First-principles data

HSE06 hybrid DFT run on GaSbHBr in P3m1 finished: calculated band gap = 1.44 eV
Meep, on r2SCAN with the gap of HSE06 run on MnCoSi4 in Cmce finished: wire-grid extinction ratio at 365 nm = 55.2 dB
r2SCAN+rVV10 run on SnGeF6 in R-3 finished: volume = 13.9 Å³/atom
DFT (PBEsol) run on C40 NbSi2 in P6222, (11-21) slab finished: surface energy = 2.21 J/m2